Computed values

BaAuGa2Ge (space group #99) was studied in r²SCAN, where its wavelength (dip in reflectance) equals 460 nm and its reflectance (dip in reflectance) equals 49 %.
The 121Sb Mössbauer resonance in BaCaMgSb2 (space group #36) was studied in r2SCAN+rVV10, where its mean isomer shift against InSb equals 1.35 mm/s.
Within r²SCAN, HfZrPdAg (space group #99) is found to have a states at the Fermi level of 0.48 per eV per atom.
Within r2SCAN+rVV10, Ag2AuSnSe4 (space group #121) is found to have a colour CIELAB (L*) of 52, a colour CIELAB (a*) of 14, a colour CIELAB (b*) of -2 and a colour CIELAB (C*) of 14.